When an O vacancy (charge +1; the missing O was bonded to 3 In and 1 Ga; nearest metals Ga at 1.8 Å, In at 2.4 Å, In at 2.5 Å, In at 2.6 Å and Zn at 3.0 Å) in amorphous oxide with a metal composition of In:Ga:Zn = 1:3:2 is calculated with LAK on r2SCAN geometries (remark: not checked against measurements; a learned potential made the glass; this form is never the stable one in HSE06), the In, Ga and H hyperfine-induced ESR width (SD of the full spectrum about its centre) is 86.1 mT, the overall ESR hyperfine broadening from In, Ga and H nuclei (standard deviation σ, single dominant nucleus excluded) is 23.0 mT and the unpaired-spin participation ratio relative to the cell size (about 170 atoms) is 0.041.
We ran scalar-relativistic r2SCAN on an isolated system of one neutral arsenic atom and one neutral gold atom (state: lowest found, ratio: interaction energy / unscreened nuclear repulsion energy) (remark: not checked against measurements) and found that its screening function Φ(R = 1.4 Å) is 0.00114, its screening function Φ(R = 1.5 Å) is 0.000717, its screening function Φ(R = 1.6 Å) is 0.000423, its screening function Φ(R = 1.8 Å) is 7.49e-05, its screening function Φ(R = 2 Å) is -8.6e-05 and its screening function Φ(R = 2.2 Å) is -0.000150.
We ran RPBE//r2SCAN+rVV10 on the etch step (*O)3GeF + HF(g) + H2O(g) → (*O)2GeF2 + *OH + H2O(g) (HF breaking the Ge-O back bond, with H2O as the proton's relay; Ge in place of the reacting Si atom) on SiO2(101) surface in the α-cristobalite phase with a silanol number of 4.9 OH/nm² (single silanols) (in-plane cell area of 1.63 nm²) (remark: r2SCAN+rVV10 missed its lab check on barriers; a barrierless path may exist; a higher saddle may lie on the way; a lower path may exist; the saddle covers only a later part of the step; the saddle covers only part of the step) and found that its backward barrier from the surface-bound products is 0.23 eV.
When silicon incorporated on the indium sublattice in indium(III) arsenide (1×10²⁰ cm⁻³ of defects in the +1 charge state, neglecting phonon-carrier scattering) is calculated with r2SCAN + T-matrix and Boltzmann transport (remark: this method missed its lab check on dopants that give free carriers; the host's gap nearly or wholly closes in this functional), the lattice thermal conductivity at room temperature with defect scattering from the mass difference only is 19.5 W/(m K).
When one Cr adatom on free-standing monolayer h-BN with a four-atom hole (one N and its three neighbours) whose 6 rim atoms each carry one H (relaxed adsorbed position, 74 atoms per periodic cell of the sheet) is calculated with r2SCAN+rVV10, the HOMO energy relative to the vacuum level on the atom's side is -4.05 eV and the lowest unoccupied level relative to vacuum on the atom side is -1.73 eV.
We ran HSE06 hybrid DFT on interstitial H near the interface of amorphous Al2O3 on β-Ga2O3(-201) (site in a-Al2O3 at 1.1 Å from interface no. 2, bound to 1 O in the +1 state and to 1 Ga in the -1 state) (remark: one site in one model; the H stays a proton, with its electrons on the stack's own atoms) and found that its net spin magnetic moment in charge state 0 is 1 Bohr magnetons, its shortest bond distance from the H atom, to a neighbouring O, charge state 0 is 1.004 Å, its q_IAO(H), charge state 0 is 0.31 e and its maximum on-site spin moment from Hirshfeld partitioning, on Ga, charge state 0 is 0.39 Bohr magnetons.
When the reaction HfCp2Cl2 → C10H9Cl2Hf* + H* (by C-H scission; HfCp2Cl2 = dichlorobis(cyclopentadienyl)hafnium) at a full inhibitor layer of bis(dimethylamino)dimethylsilane (bound by SiMe2(NMe2)2 → SiC4H12N* + C2H6N*; 1.3 per nm²) on bare (110) face of tungsten (supercell area of 1.48 nm²) is calculated with r2SCAN+rVV10 (remark: the inhibitors move aside, over an unknown barrier), the partial charge of the reacting C atom at the transition state from Bader analysis is -0.31 e and the partial charge of the reacting H atom at the transition state from Bader analysis is -0.10 e.
We ran r2SCAN-D4//ωB97X-D3(BJ) on the formation of the TaBr2⁺/O⁻ ion pair in electron collisions with free TaOBr2 molecules (remark: not checked against measurements) and found that its thermochemical threshold at 0 K is 14.28 eV.
When the reaction C2H4* → 2 CH2* on Si-terminated C54-TiSi2(111) is calculated with r2SCAN+rVV10//rev-vdW-DF2 (remark: not checked against measurements), the energy change of the surface reaction, each species adsorbed on its own is 0.29 eV.
We ran r2SCAN meta-GGA on interstitial hydrogen in amorphous indium gallium zinc oxide (In:Ga:Zn = 2:1:2) (in charge state -1, bonded as H–O(Zn)(In)2 with O–Zn 1.92 Å and O–In 2.46, 2.59 Å, next O 1.73 Å from H) (remark: a learned potential made the glass; this method's wavenumbers just missed their lab check) and found that its ω(O-H), harmonic stretch is 3192 1/cm, its d(O–H) is 0.992 Å and its Bader net charge on hydrogen is 0.62 e.
When the reaction O-H* + Hf(MeCp)2Me2 → O-Hf(MeCp)2Me* + CH4 (Hf(MeCp)2Me2 = dimethylbis(methylcyclopentadienyl)hafnium) on OH- and NH-terminated β-Si3N4(0001) (6.0 OH/nm², 6.0 NH/nm²) (at a gas pressure of 10 Pa, in a 1.50 nm² simulation cell) is calculated with transition-state theory on rev-vdW-DF2//r2SCAN+rVV10 (remark: this method missed its lab check on sticking probabilities; the slab has a lower form), the log10 of the net rate per site in s⁻¹ at 150 °C, for this reaction in the absence of competing ones is 0.8, the log10 of the net rate per site in s⁻¹ at 250 °C, for this reaction in the absence of competing ones is 0.3, the log10 of the net rate per site in s⁻¹ at 350 °C, for this reaction in the absence of competing ones is 0.0 and the log10 of the net rate per site in s⁻¹ at 450 °C, for this reaction in the absence of competing ones is -0.2.
When the gas-phase dissociation Si(vinyl)Cl2 → Si(vinyl)Cl + Cl is calculated with ωB97M-V//ωB97X-D3(BJ) (remark: not checked against measurements), the bond dissociation energy at 0 K is 3.12 eV.
We ran rev-vdW-DF2 on the reaction TaCp(CO)4* → Ta(CO)4* + (Cp)* on Si-terminated TaSi2(10-12) (remark: the surface itself rearranges; DFT didn't follow the whole path) and found that its Ta-C bond length in the transition state (breaking bond) is 2.46 Å, its rigid-slab imaginary frequency at the first-order saddle point, given as a positive number is 45 1/cm, its net Bader charge on the adsorbate in the activated complex is -1.53 e and its ZPE correction to the forward barrier is -0.08 eV.
We ran r2SCAN meta-GGA on Co-doped Ru(0001)/bcc Ta(110) coincidence interface (areal solute density 1/0.76 nm⁻², commensurate 6:5 surface cells, θ = 19.5°, ε(Ta) = 0.2%, -1.8%) (remark: this method missed its lab check; an idealized interface, with no sites tried inside the Ta; the conductor would break within itself first) and found that its Rice-Wang change in work of separation per solute atom, solute on the Ta fracture surface (negative if embrittling) is -0.09 eV and its segregation-induced change in ideal work of fracture per unit area, solute ending up on the Ta fracture surface is -0.02 J m-2.
When MoF2 adsorbed on Mo(110) precovered with 6.2 O per nm² (1.12 nm² cell) is calculated with rev-vdW-DF2 (remark: the layer rearranges into a higher form than its reference, and a lower one may exist), the net QTAIM charge on the adsorbate is -0.67 e, the change in surface work function after adsorption is -0.08 eV and the highest-frequency harmonic mode of the adsorbate is 498 1/cm.
We ran DD-r2SCAN on interstitial F in zinc-blende SiGe [F-43m] (an ordered alloy, net spin 0 μB at charge +1 and 1 μB at charge 0) (remark: the same atoms are lower as another defect; one charge is never the lowest (negative U)) and found that its mass-weighted lattice relaxation ΔQ between the +1 and 0 charge states is 2.76 amu^½ Å and its largest atomic displacement between the +1 and 0 charge states is 0.30 Å.